compound; symmetry; system; functional; remark; result
In5GaSbAs5; #8; -; GGA-PBEsol; -; mixing enthalpy with respect to Cm In5GaAs6 and Cm In5GaSb6 9.310 meV per atom
ordered CuIn0.5Ga0.5O2; #164; -; MACE-MPA-0 (machine-learned potential); without LO-TO splitting; highest-frequency Γ mode without LO–TO splitting 658 cm^-1
GeSb2Te4 (GST-124); #160; ultrathin sheet, 1 layer; LDA; doubtful; ionization potential (IP) 5.42 eV
α-NbPd3 (1 0 0); -; 7.8 Å film; GGA-PBEsol; -; "average nearest-neighbour interatomic distance 2.649 Å; film thickness measured between the outermost atomic centers 5.844 Å; shortest nearest-neighbor distance 2.631 Å"
Sn3S2Se4; #8; ultrathin sheet, 1 layer; HSE06@PBE; doubtful; ionization potential (IP) 6.43 eV
GeSi3C3Sn; #156; neutral V_C (next to 3 Si and 1 Sn), 32-atom cell; GGA-PBE; -; density of states within about 0.4 eV of the Fermi energy 0.199 states/eV per atom
CaIn2As2; P63/mmc; neutral In-on-Ca antisite, 30-atom cell; GGA-PBE; -; "average nearest-neighbor outward relaxation at the defect site -0.035 Å; maximum host-atom displacement Δr_max 0.037 Å"
AlInGa4P4As2 (0 1 0); #8; 11.9 Å film; PET-MAD-S 1.6 (machine-learned potential); -; specific surface energy 0.83 J/m²